Calculated properties

[r2SCAN+rVV10] RbNaSr₂Ir₆Si₆ (P4mm): area-weighted mean surface energy from the Wulff construction = 0.48 J m⁻², proportion of the equilibrium particle surface occupied by the dominant facet type = 79 %, Wulff shape flatness = 7.2, Wulff shape elongation = 1, particle sphericity from the Wulff construction = 0.52, E_form (5 nm NP) = -0.621 eV atom⁻¹